Formula; Symmetry; Case; Theory; Remark; Result; measured
Ag2PdSn; Pm; under biaxial strain of +2% in the (001) plane; PBE+SOC; -; density of states within about 0.2 eV of the Fermi energy 0.397 states/eV per atom; -
copper gallium disulfide (CuGaS2); P4/mmm; -; DFT (LDA); -; formation energy per atom -0.4 eV atom⁻¹; -
10H-zinc sulphide; -; -; DFT (PBE); -; me* 0.17 m_e; ZnS (hexagonal (C6v)): electron mass = 0.28 m_e (single crystal)
Ta2NbN3; P-6; -; DFT (PBE); -; "single-crystal elastic constant C44 179.8 GPa; isotropic Poisson ratio (VRH) 0.248; isotropic aggregate VP 6.671 km/s; shear sound speed (polycrystalline) 3.860 km/s; Debye temperature derived from elastic moduli 564.9 K"; -
Li4TaBiNb2O12; R3; +3% strain applied along the [0001] axis; SevenNet-l3i5 (machine-learned potential); -; average volume per atom 11 Å3/atom; -
Ge2SiN4; P21/m; -; DFT (PBE); doubtful; formation energy per atom -0.3 eV atom⁻¹; -
Re3Te2Se2Br; -; two-dimensional structure, in-plane strain: +0.5%, biaxial; DFT (PBEsol); -; calculated bandgap energy 0.9 eV; -
ordered K0.5Li0.5TaO3; Pmm2; -; LAK; -; me* 0.52 m_e; -